Computed values

[DFT-r2SCAN] PbSb2Te4 [#166]: formation enthalpy = -0.23 eV atom⁻¹
[DFT-r2SCAN] CsRbSe3 [#36]: calculated energy gap = 1.09 eV
[DFT-r2SCAN] LiCuFe2Se4 [P-42m]: theoretical density = 4.57 g/cm³, crystal binding energy relative to isolated atoms = 3.70 eV atom⁻¹
[DFT-r2SCAN] cubic CdS [#216]: theoretical density = 4.72 g/cm³, decomposition energy (negative if stable) = -414 meV atom⁻¹, crystal binding energy relative to isolated atoms = 2.82 eV atom⁻¹; vs experimental value: density = 4.82 g/cm³ (cubic); CdS (phase not stated): cohesive energy = 128 kcal/mol (atomization energy per formula unit)